## bcc Ag
WC results
remark: doubtful: it includes the strain energy of another functional's geometry
energy relative to the fcc structure: 46.75 meV/atom